interstitial-type O defect near the boundary of non-crystalline HfO2 on non-crystalline InGaZn4O7, 4.3 Å into the amorphous HfO2 from interface 1, bonded to 2 Hf + 1 O at charge +2, bonded to 3 Hf at charge -2; DFT (r2SCAN) (remark: one site in one model; one charge is only metastable; not converged with the cell's size; the same calculation in HSE06 missed its lab check); trap energy E_T − E_V for the 0/-1 transition, with respect to the a-InGaZn4O7 valence band 1.48 eV
carbon substituting for oxygen near the interface of amorphous Al2O3 on amorphous InGaZn4O7, 1.9 Å into the amorphous InGaZn4O7 from interface 1; HISS (remark: one site in one model; one charge is only metastable; the glass itself may hold the carrier; includes a wider rearrangement of the stack; an unsure charge correction; the same calculation in HSE06 missed its lab check); trap energy E_T − E_V for the +6/+4 transition, with respect to the a-InGaZn4O7 valence band 3.82 eV